We ran harmonic transition-state theory on optB88-vdW//rev-vdW-DF2 on the surface dissociation step AlHCl* + * → AlH* + Cl* on Al/Rh-terminated RhAl(110) (remark: the same calculation in rev-vdW-DF2 missed its lab check on barriers) and found that its log10 of the reverse rate coefficient in s⁻¹ per surface site at 300 °C, for unit coverages of the reacting species is 11.8.
We ran harmonic transition-state theory on optB88-vdW//rev-vdW-DF2 on CHCHCHCH(ads) → CHCHCHC(ads) + H(ads) on Si-terminated C54-phase TiSi2(111) (remark: the same calculation in rev-vdW-DF2 missed its lab check on barriers; the surface itself rearranges) and found that its log10 of the reverse rate coefficient in s⁻¹ per surface site at 300 °C, for unit coverages of the reacting species is 4.7.
When the reaction SiCl3OC(CH3)(CHC(CH3)(O))* → acac* + SiCl3* on Ni/Si-terminated NiSi(111) (acac: acetylacetonate) is calculated with harmonic transition-state theory on rev-vdW-DF2 (remark: this method missed its lab check on barriers; only an estimate, as no saddle converged), the log10 of the reverse rate coefficient in s⁻¹ per surface site at 300 °C, for unit coverages of the reacting species is -4.5 and the log10 γ at 300 °C, γ = reaction probability per gas-surface collision is 0.0.
We ran harmonic transition-state theory on rev-vdW-DF2 on the dissociation of adsorbed CHC into adsorbed C2 and H on Co/Si-terminated CoSi(100) at a preadsorbed Si coverage of 13.7 nm⁻² (surface cell area 1.17 nm²) (remark: this method missed its lab check on clean surfaces' barriers; the surface itself rearranges; the layer rearranges into a higher form than its reference, and a lower one may exist) and found that its log10 of the reverse rate coefficient in s⁻¹ per surface site at 300 °C, for unit coverages of the reacting species is 2.0.